formula & symmetry & system & theory & remark & result \\
\hline
an extra Zr atom in amorphous Pd80Si20 & - & relaxed from the largest voids, mean over sites & r2SCAN meta-GGA & this method missed its lab check; a learned potential made the glass; other atoms move most in some hops; single hops understate the barrier to diffusion & single-hop diffusion barrier, easiest hop 0.85 eV \\
bare GaAs(110) & - & S atom (bonded to 2 H, and to Ga of the surface) of intact adsorbed H2S, coverage 0.74 per nm² & HSE06 ΔSCF on r2SCAN+rVV10 geometries & its lab check passed, but had no case like this & S 2p3/2 binding energy (referenced to the vacuum level of the adsorbate-free surface, calibrated to one measured line) 168.58 eV \\
Nb3Al & Pm-3n & free-standing 1.5 nm thick (100) film, 11 atomic layers, both faces Al/Nb-terminated, 300 K, current along the less conductive in-plane <100> axis & r2SCAN meta-GGA & not checked against measurements; magnetic here, unlike the bulk, perhaps spuriously; functionals differ widely on its moments & ballistic conductance divided by width (G$_b$/W) 7.05 G₀/nm; conductance per unit cross-section in the ballistic limit 0.365 ×10¹⁵ S/m²; ratio of ballistic conductance per cross-sectional area to that of the bulk 0.379; bulk-normalized conductivity (CRTA, same τ as bulk) 0.198; majority-spin fraction of the ballistic conductance 49 % \\
V_O near the Al$_2$O$_3$/In$_{0.5}$Ga$_{0.5}$As(110) interface & - & 2.5 Å into the amorphous Al2O3 from interface 2, the lower (110) face of In0.5Ga0.5As against Al2O3, at a site bonded to 3 Al & HISS & one site in one model; one charge is only metastable; includes a wider rearrangement of the stack; not converged with the cell's size; a lower structure may be missing; the same calculation in HSE06 missed its lab check & +2/+1 CTL relative to the In$_{0.5}$Ga$_{0.5}$As VBM 1.00 eV \\
reaction Rh(C2H4)2(acac)* → Rh(C2H4)(acac)* + C2H4* on Rh(211) precovered with 7.9 O per nm² & - & 1.78 nm² cell, acac: acetylacetonate & harmonic transition-state theory on rev-vdW-DF2 & this method missed its lab check on clean surfaces' barriers; the surface itself rearranges; DFT didn't follow the whole path; may be too fast, as any rise to the separated fragments isn't counted & base-10 logarithm of the forward reaction rate constant in s⁻¹ at 200 °C 0.3; base-10 logarithm of the forward reaction rate constant in s⁻¹ at 300 °C 2.5; base-10 logarithm of the forward reaction rate constant in s⁻¹ at 400 °C 4.0 \\
elementary step SiH$_3$Cl* → SiH$_2$Cl* + H* on TaSi$_2$(10$\bar{1}$2) (Si termination) with CH$_3$ pre-adsorbed at 7.9 per nm² & - & lateral cell area: 1.53 nm² & optB88-vdW//rev-vdW-DF2 & the same calculation in rev-vdW-DF2 missed its lab check on clean surfaces' barriers; the surface itself rearranges; the layer has a lower arrangement that the search missed & reverse activation barrier from the separately adsorbed products 1.12 eV \\
InGaZnO$_4$ in a low-density amorphous state at 5.53 g/cm³ & - & O atom (of those within 4 Å) whose 1s level changes most at an O vacancy (charge 0) & r2SCAN with half a core hole & such values missed their lab check; a learned potential made the glass; some sites may ionize in a larger cell; some sites include a lasting rearrangement of the glass & site-averaged oxygen K-edge X-ray absorption centroid shift (32 sites, each referenced to the same atom without the defect) -0.06 eV; O K-edge absorption centroid shift relative to the same atom without the defect, minimum over 32 sites -0.44 eV; O K-edge XAS center-of-mass shift relative to the same atom with no defect (top of the range over 32 sites) 0.33 eV; variability (1 SD) of the shift in the intensity-weighted mean energy of the O K-edge absorption across 32 sites 0.20 eV; O K-edge absorption centroid shift relative to the same atom without the defect, averaged over the 5 sites coordinated by 2 Ga and 1 Zn 0.07 eV; O K-edge absorption centroid shift relative to the same atom without the defect, averaged over the 5 sites coordinated by 2 In and 1 Ga -0.05 eV \\
initially clean Ge(100)-p(2×2) with buckled dimers after adsorption of 7.8 Cl atoms per nm² & - & removal of one surface atom as GeCl2(g), A = 1.28 nm² per surface cell & r2SCAN+rVV10 & not checked against measurements; a rebuilt layer, which a real surface needn't reach; an upper bound & ΔE$_{rem}$ (minimum over sites found, any ligands supplied by the surface) 1.01 eV \\
single Ni adatom at a square-microfacet (A-type) step on the Hf(0001) surface & - & - & RPBE & the same calculation in r2SCAN+rVV10 missed its lab check on barriers; the slab's magnetism may be an artefact & barrier for adatom descent by rolling over the step edge, from the upper-edge site 1.156 eV; step-descent barrier by exchange, from the upper step edge 0.875 eV \\
hydroxylated h-La$_2$O$_3$(0001) slab carrying 10.0 OH groups per nm² & - & band of the O-H stretch of weakly hydrogen-bonded OH bonded to two La (one mode per cell) at the reacting site before the step O-H* + MoO2Cl2 → O-MoO2Cl* + HCl, A$_{cell}$ = 1.2 nm² & rev-vdW-DF2 & one of several forms of this termination & mean bond length ⟨r⟩ of the stretching bonds 0.972 Å \\
GaN (10$\bar{1}$0) surface, otherwise clean & - & reaction CH3* + H* → CH4(g) (recombinative desorption) at two bonded surface atoms (B-CH3 and N-H), lateral cell area of 1.32 nm² & rev-vdW-DF2//r2SCAN+rVV10 & not checked against measurements & reaction energy to the separated products 0.43 eV; energy of reaction to the adsorbed products (desorption not included) 0.24 eV; energy required to desorb the gaseous product 0.20 eV \\
a-InGaZnO (In:Ga:Zn = 3:2:1) & - & Zn atom (bonded to 4 O; 3.21 Å from the defect) at an O vacancy holding one H (charge -1; as H on metal; the missing O was bonded to 1 In, 1 Ga and 1 Zn; nearest metals In at 1.7 Å, Ga at 1.8 Å, Ga at 2.7 Å, Ga at 3.1 Å and In at 3.7 Å) & r2SCAN meta-GGA & not checked against measurements; a learned potential made the glass; metals trap two of the electrons, and in HSE06 such forms are almost never as stable as charge +1; includes a lasting rearrangement of the glass; without the cell's charged background, about 0.2 eV higher per unit of positive charge; with the core hole its sign may differ & Zn 1s binding energy shift in the initial-state approximation, relative to the Zn mean in the pristine film -0.49 eV; initial-state ΔBE(Zn 1s) vs. the same atom without the defect -0.79 eV \\
pentatitanium trisilicide & P6$_3$/mcm, hexagonal & H interstitial defect (H$_{\mathrm{i}}$), lowest-energy site, H coordinated by 6 Ti, relative to gas-phase H$_2$ & PBEsol on rescaled r2SCAN geometries & not checked against measurements & solution energy without ZPE correction -0.75 eV; ΔE$_{sol}$ (with r2SCAN ZPE correction) -0.75 eV \\
Mg_Zr substitutional defect in amorphous Ni$_{50}$Zr$_{50}$ & - & averaged over sites & r2SCAN meta-GGA & a learned potential made the glass & Bader partial charge of magnesium 1.50 e; volume of the Bader basin of Mg 6.0 Å3; μ(Mg) 0 Bohr magnetons; d$_{NN}$ of Mg 2.58 Å \\
substitutional Cu replacing one N atom at a depth of 4.3 Å beneath the TiN(100) surface & - & - & rev-vdW-DF2 & this method missed its lab check on pure metals; run without spin, though it may be magnetic & substitution energy of Cu for N, Cu from solid Cu, N returned to gaseous NH$_3$ minus 3/2 H$_2$ 5.50 eV \\
reaction H2* + Cl* → HCl* + H* on Si-terminated tetragonal MoSi2(112) precovered with 8.1 Cl per nm² & - & lateral cell area: 1.24 nm² & r2SCAN+rVV10//rev-vdW-DF2 & the same calculation in rev-vdW-DF2 missed its lab check on clean surfaces' barriers; the layer has a lower arrangement that the search missed; the surface itself rearranges; the layer rearranges into a lower form than its reference; may include a further rebuilding of the surface & transition-state destabilization relative to the clean surface, both energies referenced to the gas (positive = less stable) 1.33 eV \\
Rh(CH$_2$CHCH$_2$)(CO)$_2$* → Rh(CO)$_2$* + CH$_2$CHCH$_2$* on CH$_3$CH(CH$_2$)CH$_3$-precovered (2.0 nm⁻²) Al/Rh-terminated RhAl(110) & - & lateral cell area: 1.01 nm² & harmonic transition-state theory on r2SCAN+rVV10//rev-vdW-DF2 & the same calculation in rev-vdW-DF2 missed its lab check on clean surfaces' barriers; the layer rearranges into a higher form than its reference, and a lower one may exist; may be too fast, as any rise to the separated fragments isn't counted & base-10 logarithm of the forward reaction rate constant in s⁻¹ at 200 °C 6.4; base-10 logarithm of the forward reaction rate constant in s⁻¹ at 300 °C 7.6; base-10 logarithm of the forward reaction rate constant in s⁻¹ at 400 °C 8.5; log10(reaction probability per collision from the gas) at 300 °C, site blocking by the layer ignored 0.0 \\
α-cristobalite SiO2(101) with 4.9 single silanols per nm² & - & band of the O-H stretch of weakly hydrogen-bonded OH bonded to Si (the higher in wavenumber of 2 such; 2 modes per cell) at the reacting site before the step O-SiMe3* + BCl3 → O-BCl2* + SiMe3Cl (earlier: SiMe3(NMe2) binds at O-H and loses NMe2 as HNMe2), 1.6 nm² cell & r2SCAN+rVV10 & not checked against measurements & surface-normal component of the infrared intensity per cell 1.6 km/mol \\
H-terminated Si(001)-(2×1) under +3.0% biaxial strain & - & neutral S atom on Si's site, lateral cell area of 2.51 nm² & HSE06-D3(BJ)//r2SCAN+rVV10 & r2SCAN+rVV10 missed its lab check; its electronic state is in doubt; may include the trapping of the dopant's carrier & E$_{seg}$, 9th → 1st (outermost) layer (negative if favorable) 0.14 eV; layer-9-to-layer-3 segregation energy, beneath-dimer-row position, negative values favour segregation -0.46 eV; segregation energy from the ninth to the fourth atomic layer (under a dimer row), negative if favourable -0.19 eV; E$_{seg}$ (layer 9 → layer 1), with that site's H released as ½ H$_2$(g), negative if favorable -1.32 eV \\
F_O defect in a-In-Ga-Zn-O with a cation ratio of In:Ga:Zn = 2:1:2 & - & - & HSE06 hybrid DFT & a learned potential made the glass; not checked against measurements; some of the neutral vacancies are shallow in r2SCAN, and may ionise in a larger cell & standard deviation over sites of the Fermi level, counted upwards from the conduction band minimum, at which the ion takes two electrons and parts into a neutral O vacancy and a distant ion (charge +1) 0.22 eV \\
clean m-HfO$_2$($\bar{1}$11) & - & etch step Cl2(g) → Cl (on 1 Hf and 1 O) + Cl (on 1 Hf), with the surface's Hf-O parted (Cl2 breaking its Cl-Cl bond), A = 1.31 nm² per surface cell & HSE06-D3(BJ)//r2SCAN+rVV10 & not checked against measurements; a higher saddle may lie on the way; the saddle covers only a later part of the step; the saddle covers only part of the step & barrier height for the reverse reaction 0.46 eV \\
ordered Hf$_{0.5}$Zr$_{0.5}$O$_2$ & Pc, monoclinic & vacancy–H complex (V$_{\mathrm{O}}$–H$_{\mathrm{i}}$), O site, CN = 2 Hf + 2 Zr, ⟨d⟩ = 2.19 Å, M = 0 μB (q = -1) and 1 μB (q = -2), metastable geometry for q = -2 & DD-r2SCAN & from an extrapolated curve; such values missed their lab check & Franck–Condon relaxation energy in charge state -2 after a vertical transition from charge state -1 0.75 eV; Huang–Rhys S of the final charge state -2 after a vertical transition at the geometry of charge state -1 20 \\
Nb_Ta substitutional defect in amorphous Ta$_{50}$Si$_{20}$N$_{30}$ & - & averaged over sites & r2SCAN meta-GGA & not checked against measurements; a learned potential made the glass & formation energy of the substitutional atom, bulk Nb and Ta references -0.17 eV \\
rutile germanium oxide & - & F–N complex (F$_{\mathrm{O}}$–N$_{\mathrm{O}}$), charge +1, spin 1/2, about C2v symmetry, nucleus: O with 3 Ge at 1.89 to 1.90 Å, 2.65 Å from the atom with the most spin, mean of 4 alike & HSE06 hybrid DFT & - & ¹⁷O isotropic hyperfine coupling constant -6.59 MHz; ¹⁷O anisotropic HFCC A$_{aniso}$ (A∥ = A$_{iso}$ + 2A_aniso) -3.94 MHz; C$_Q$(¹⁷O) 7.91 MHz; η$_{EFG}$ 0.20; Voronoi spin population of the atom 0.020 electrons; s-orbital spin population in the atom's PAW sphere 0.001 electrons \\